First-principles data

- cluster of 2 gold atoms on the tungsten (110) surface with half a monolayer of oxygen ordered (2×1) in threefold hollow sites, lowest flat-lying form: r2SCAN+rVV10 shortest Au-Au distance within the cluster 2.83 Å, shortest distance to a surface W atom 2.72 Å, net Bader charge on the cluster -0.65 e, net Hirshfeld spin moment on the cluster 0.0 μB, adhesion energy against the free cluster frozen in this shape (positive if bound) 5.15 eV